When RbSbOSe (space group Cc) is calculated with r2SCAN+rVV10, the formation energy from the elements is -1.2 eV atom⁻¹.